When Cs5TaCu2P4 in P21/c (temperature: 200) is calculated with Boltzmann equation in r²SCAN, the r2SCAN Boltzmann-equation mean phonon linewidth relative to frequency at 200 K is 5.6 % and the off-diagonal share of the lattice thermal conductivity at 200 K from r2SCAN Boltzmann transport is 51 %.